Calculated properties

InAs3Se6 (P21/m) by HSE06, with r2SCAN's spin-orbit correction -> theoretical absorber energy bandgap (Eg) in the photodiode 0.79 eV
hexagonal Mn5Si3(10-10) surface by r2SCAN -> surface energy γ 2.1 J m⁻²
BaIrIn6 (P4/mmm) by r2SCAN -> formation energy per atom -0.4 eV/atom
K2ZnTe2 (Ibam), temperature: 600, carriers: electrons, doping: 19 by r2SCAN -> longitudinal elastic constant supplied to AMSET 31 GPa
Li3Zn3Ti6O16(001) surface (P21) by r2SCAN -> surface energy γ 1.0 J m⁻²
D023-ZrGa3 by LDA -> theoretical band gap 0.0 eV
YCo2Si2 (I4/mmm) by r2SCAN+rVV10 -> net spin moment 0.0 Bohr magnetons per atom
Ga7Te10 (R32) by r2SCAN+rVV10 -> theoretical Eg^dir 1.18 eV